{"compound": "monoclinic ZrTi4Mn", "space_group": "C2/m, #12", "method": "r²SCAN", "stiffness coefficient c46 [GPa]": -9.3}
{"compound": "tetragonal WRu4Al3", "space_group": "I4/mmm, #139", "method": "r²SCAN", "bulk modulus B [GPa]": 252}